| formula | case | theory | ⁷³Ge NQCC (eQV_zz/h) [MHz] | ∫(ρ↑ − ρ↓) dV over the atom's Voronoi cell [electrons] |
|---|---|---|---|---|
| tetragonal GeO$_2$ | germanium-site silver, charge -1, spin 1, about D2h symmetry, nucleus: Ge with 6 O at 1.84 to 1.92 Å, 3.44 Å from the atom with the most spin, mean of 4 alike | r2SCAN on HSE06 geometries | 10.4 | 0.001 |